Computed values

Crystal, Space group, System, Theory, Remark, Result
TaHoBa₂O₆, "I4/m, No. 87", electron transport, r2SCAN with spin–orbit coupling, -, Seebeck coefficient S at T = 900 K and doping concentration 1e+18 cm⁻³ -738 μV/K; Seebeck coefficient S at T = 900 K and doping concentration 1e+19 cm⁻³ -540 μV/K; Seebeck coefficient S at T = 900 K and doping concentration 1e+20 cm⁻³ -344 μV/K; Seebeck coefficient S at T = 900 K and doping concentration 1e+21 cm⁻³ -162 μV/K
Ruddlesden-Popper Ru₂Ca₃O₇, -, temp. 300 K, r2SCAN, -, lattice thermal conductivity along the a axis 5.4 W m-1 K-1; b-axis lattice thermal conductivity 5.5 W m-1 K-1; lattice thermal conductivity along [001] 6.6 W m-1 K-1
MgBa₂B₆O₁₂, "R3̄, No. 148", -, r2SCAN, -, per-axis rms displacement of Ba atoms from equilibrium at 0 K 0.037 Å; per-axis rms displacement of Mg atoms from equilibrium at 0 K 0.052 Å; per-axis rms displacement of B atoms from equilibrium at 0 K 0.055 Å; per-axis rms displacement of O atoms from equilibrium at 0 K 0.060 Å
Ruddlesden-Popper Ni₂K₃F₇, -, -, r2SCAN+U and HSE06, -, wavenumber of the highest-lying longitudinal polar phonon 516 cm-1
Cr₂MnTeO₈, "Cmmm, No. 65", temp. 300 K, r2SCAN+U, -, 50% quantile of the κL-weighted phonon frequency distribution for a 100 nm grain size 150 cm-1; 90% quantile of the κL-weighted phonon frequency distribution for a 100 nm grain size 330 cm-1
LiBeBO3, P-1, -, r2SCAN, -, root mean square displacement (RMSD) of B along the crystallographic a axis at 298 K 0.066 Å; rms displacement u_rms of B along [010] at T = 298 K 0.065 Å; rms thermal displacement of B atoms parallel to c at 298 K 0.081 Å; root mean square displacement (RMSD) of O along the crystallographic a axis at 298 K 0.072 Å; rms displacement u_rms of O along [010] at T = 298 K 0.071 Å; rms thermal displacement of O atoms parallel to c at 298 K 0.102 Å
Cu₄Y₄K₂Se₉, "C2/m, No. 12", temp. 300 K, r2SCAN, -, lattice thermal conductivity 1.4 W m-1 K-1; lattice thermal conductivity without isotope scattering 1.4 W m-1 K-1; phonon thermal conductivity κph in grains of size 100 nm 1.1 W m-1 K-1; phononic thermal diffusivity 0.82 mm²/s; CV per unit volume 1.67 MJ/(m³ K); anharmonic phonon line width in % of frequency (heat-capacity-weighted average) 4.1
monoclinic SiP₂O₇, -, temp. 300 K, r2SCAN, -, frequency at 50% cumulative lattice thermal conductivity 104 cm-1; frequency at 90% cumulative lattice thermal conductivity 338 cm-1
TbNaS₂, "R3̄m, No. 166", valence-band holes, r2SCAN with spin–orbit coupling, -, largest ratio of power factor to scattering time at 300 K 14 ×10¹⁰ W/(m K² s); largest ratio of power factor to scattering time at 600 K 39 ×10¹⁰ W/(m K² s); largest ratio of power factor to scattering time at 900 K 61 ×10¹⁰ W/(m K² s)
TbCl₂F, "C2/c, No. 15", -, r2SCAN, -, root mean square displacement (RMSD) of Tb along the crystallographic a axis at 298 K 0.086 Å; rms displacement u_rms of Tb along [010] at T = 298 K 0.086 Å; rms thermal displacement of Tb atoms parallel to c at 298 K 0.080 Å; root mean square displacement (RMSD) of Cl along the crystallographic a axis at 298 K 0.107 Å; rms displacement u_rms of Cl along [010] at T = 298 K 0.123 Å; rms thermal displacement of Cl atoms parallel to c at 298 K 0.116 Å
MnAg₂F₆, "P4₂/mnm, No. 136", -, HSE06, -, optical permittivity ε_opt 3.21; refr. index 1.79; birefringence δ 0.059; sub-bandgap reflectance 0.080; electronic dipole polarizability 13.3 Å³ per formula unit
Co₂₁Sc₂B₆, "Fm3̄m, No. 225", -, r2SCAN, without LO-TO splitting, highest phonon wavenumber at q = 0 (without LO–TO splitting) 559 cm-1